formula & case & functional & remark & As–Ge distance (7th nearest Ge atom) [Å] \\
\hline
diamond-cubic Ge & As interstitial defect ($\mathrm{As_{i}}$), charge state -1 & DFT-PBEsol & from a small supercell, whose images affect the defect strongly & 3.19 \\